First-principles data

Within DD-RSH-CAM, lead-site molybdenum in PZT 50/50 (R3m, no. 160) (on the 3a site with 9 O neighbours at a mean 2.77 Å) (remark: a lower state may be missing; less sure for a partly filled d or f shell; the carriers may be the host's own; a charge may not be stable) is found to have a transition level above valence band (-1/-4) of 3.69 eV and a transition level below conduction band (-1/-4) of 0.70 eV.
Within DD-r²SCAN, interstitial B in 4H-SiC (P63mc) (net spin 1 μB at charge +2 and 0 μB at charge +1) is found to have a transition level above valence band (+2/+1) of 1.66 eV and a transition level below conduction band (+2/+1) of 1.84 eV.